First-principles data

initially adsorbate-free W(110) slab with O added at an areal density of 3.5 nm⁻², recoil ejection of W from the surface, one trajectory following a 12.17 eV push of W directly away from the surface along its normal, 10 W-W and 1 W-O bonds holding it, 1.15 Å beneath the uppermost atom, 0.85 nm² cell at 0 K by r2SCAN molecular dynamics => outward z-displacement of W at time 15.54 fs 0.54 Å, outward z-displacement of W at time 32.35 fs 1.08 Å, outward z-displacement of W at time 47.31 fs 1.51 Å, outward z-displacement of W at time 68.31 fs 2.05 Å, outward z-displacement of W at time 89.31 fs 2.51 Å, outward z-displacement of W at time 116.31 fs 3.01 Å